DFT results

Task: estimate the DFT-r2SCAN result for Sn2Ge2O7 [P-1].
Answer: shear modulus G 41 GPa and Young's modulus E 106 GPa

Task: estimate the DFT-r2SCAN result for FeCo$_6$Al$_5$ (010) [Cmmm] (remark: on (010), N next to Al and Co, H to Co).
Answer: dissociation barrier of adsorbed NH$_3$ (r2SCAN) 1.06 eV, dissociative adsorption barrier of gas-phase NH$_3$ (r2SCAN) 0.44 eV, r2SCAN energy of NH$_3$ fragments coadsorbed on neighboring sites -0.90 eV and transition-state energy E$_{TS}$ for dissociative adsorption of NH$_3$ (r²SCAN) 0.436 eV

Task: estimate the DFT-r2SCAN result for wurtzite-derived Zn$_2$SbN$_3$ (100).
Answer: surface energy γ 1.21 J/m^2

Task: estimate the a hydrogen-like model (on r2SCAN's band mass) result for P incorporated on the Ge sublattice in BaGe$_2$O$_5$ [Cmce] (remark: a hydrogen-like estimate).
Answer: deepest defect level from the nearest band edge (HSE06) 0.02 eV and P donor level below the conduction band minimum (HSE06) 0.02 eV

Q: What does DFT-r2SCAN give for Rb$_2$PbO$_2$ [P$\bar{1}$]?
A: The net magnetization is 0.00 μB per atom.

Q: What does r2SCAN+rVV10 give for Mg3PdCu [P213]?
A: The bulk elastic modulus is 79 GPa.

Q: What does DFT-r2SCAN give for La$_3$Ti$_2$N$_6$ (112) [I4/mmm]?
A: The surface energy γ is 1.26 J/m^2.

Task: estimate the DFT-r2SCAN result for Pt$_3$In$_2$ (10$\bar{1}$1) [P6$_3$/mmc].
Answer: work function φ 4.63 eV

Q: What does DFT-r2SCAN give for CsCu$_3$S$_2$ [P$\bar{3}$m1]?
A: The computed direct gap E$_g$^dir is 1.93 eV.

Task: estimate the DFT-r2SCAN result for Tl$_2$CdGeTe$_4$ (110) [I$\bar{4}$2m] (remark: may be polar).
Answer: surface energy γ 0.40 J/m^2

Q: What does r2SCAN+rVV10 give for Cs$_2$PdAg$_2$ [R$\bar{3}$m]?
A: The cell volume per atom is 41.2 Å³/atom.

Task: estimate the DFT-HSE06 result for Zr$_3$GeO$_8$ [I$\bar{4}$2m] (remark: without LO-TO splitting).
Answer: ω$_{max}$(Γ) 777 cm-1